{"formula": "In3AlCuAg", "sg": "I2_12_12_1, orthorhombic", "xc": "DFT (PBEsol)", "formation energy [eV per atom]": -0.01}
{"formula": "ZnCaGeS4", "sg": "I-4, tetragonal", "xc": "r2SCAN meta-GGA", "lowest optical phonon at the zone centre (negative if imaginary) [cm⁻¹]": 103.2, "mean electronic relative permittivity": 5.255, "long-wavelength refractive index (mean over directions)": 2.292, "birefringence (extraordinary less ordinary index)": -0.090}
{"formula": "gallium sesquioxide", "sg": "R-3, rhombohedral", "observed": "Ga2O3 (β, C2/m): smallest direct gap 4.9 eV (ARPES)", "xc": "r²SCANh", "theoretical smallest direct gap [eV]": 4.568}
{"formula": "AlB", "sg": "R-3m", "xc": "DFT-LDA", "volume [Å³ per atom]": 10.4}